diamond cubic silicon (space group Fd-3m), defect pair of In on a lattice site and S on a lattice site, charge 0, spin 1/2, about C3v symmetry, nucleus: S with 3 Si at 2.38 to 2.39 Å and 1 In at 2.69 Å, part of the defect, 2.38 Å from the atom with the most spin by HSE06 (remark: probably depends on the cell's size; the isotropic part lacks core polarization) -> isotropic ³³S hyperfine constant 249 MHz, anisotropic ³³S hyperfine parameter b (A∥ = a + 2b) 2.71 MHz